First-principles data

At the TASK level, a (0 0 1)-oriented surface of perovskite YbCoO3 (film 10.0 angstroms in thickness) (remark: 4f levels left out) shows a calculated band gap Eg of 0.73 eV.

At the GAM level, a (001) surface slab of ZnWO4 (film thickness ca. 8 Å, Miller indices {101} in the underlying tetragonal lattice, S substitution at the outermost O positions) shows a calculated band gap Eg of 1.26 eV.

According to HSE06, a (0 1 0)-oriented surface of ordered RbCl0.8I0.2 (#12) (film 9.4 angstroms in thickness) has a calculated band gap Eg of 4.65 eV.

At the r2SCAN level, a (11-20)-oriented surface of CaPdCuGa (#160) (film 4.3 angstroms in thickness) shows a calculated band gap Eg of 0.00 eV.